First-principles data

DFT (r2SCAN) predicts that a neutral Ge monovacancy (site 1 of 9) in Ge₉Si₅ (Cm, #8) (42-atom cell, Si-rich growth conditions) has a defect formation energy of 3.14 eV.
DFT (r2SCAN) gives a neutral Co antisite on the Ir site in MoIr₂Co (Cmcm, #63) (32-atom simulation cell, with respect to the elemental phases) (remark: doubtful: the cells may be in different spin or electronic states, so their differences needn't come from the stated change) a defect formation energy of -0.49 eV.
DFT (r2SCAN) gives a neutral Se monovacancy (site 2 of 3) in ordered GaSe₀.₇₅S₀.₂₅ (Pmn2₁, #31) (32-atom simulation cell, with respect to the elemental phases) (remark: doubtful: it includes the strain energy of another functional's geometry) a defect formation energy of 3.05 eV.
hybrid DFT (HSE06) predicts that a neutral Fe antisite on the Mn site in MnFeCo₂ (I-4m2, #119) (32-atom simulation cell, with respect to the elemental phases) (remark: doubtful: it includes the strain energy of another functional's geometry) has a defect formation energy of -0.86 eV.